First-principles data

We ran DFT (r2SCAN) on rhombohedral HgIn4As4Se (space group R3m) (+2.25% shear, axes [0001] and [1-100]) and found that its energy relative to the unstrained structure is 0.990 meV/atom and its shearing stress (τ) is 0.489 GPa. We ran hybrid DFT (HSE06) on monoclinic copper iron selenide (CuFe2Se4) (space group C2/m) (remark: doubtful: the cell isn't fully relaxed) and found that its electronic DOS in a window of about ±0.2 eV centered on the Fermi energy is 0.267 states/eV per atom, its spin polarisation near the Fermi level is 92.19 % and its largest atomic spin magnetic moment is 3.015 μ_B. When hexagonal GeSSe (space group P6_3mc) is calculated with rev-vdW-DF2, the elastic stiffness c44 is 12.19 GPa and the ν_VRH is 0.272. We ran revTPSS on Ag2UO4 (space group I4/mmm) and found that its formation energy per atom is -1.62 eV/atom. We ran DFT-LDA on tetragonal calcium chromium oxide (Ca3Cr2O7) (space group I4/mmm) (remark: not the ground state; doubtful: it includes the strain energy of another functional's geometry) and found that its formation energy per atom is -2.87 eV/atom. When tetragonal intermetallic Al3Mo2Cu (space group P4/mmm) is calculated with HISS, the electronic DOS in a window of about ±0.2 eV centered on the Fermi energy is 0.338 states/eV per atom, the VRH shear modulus G is 64.85 GPa, the isotropic Young's modulus in the Voigt–Reuss–Hill (VRH) scheme is 169.6 GPa, the elastic stiffness c11 is 232.5 GPa, the elastic stiffness c12 is 117.8 GPa and the elastic stiffness c13 is 85.05 GPa. When tetragonal lanthanum iridium arsenide (LaIrAs) (space group I4_1md) (under uniaxial strain of -4.5% in the [100] direction) is calculated with optB88-vdW (remark: doubtful: the average over energy may be far from the value at the Fermi level itself, and can even change the other way), the electronic DOS in a window of about ±0.2 eV centered on the Fermi energy is 0.555 states/eV per atom. We ran DFT (PBEsol) on Rh8Au (space group I4/mmm) and found that its electronic DOS in a window of about ±0.2 eV centered on the Fermi energy is 1.552 states/eV per atom.